* Ga2Ag2SSe3 (C2): hybrid DFT (HSE06) theoretical band gap 1.6 eV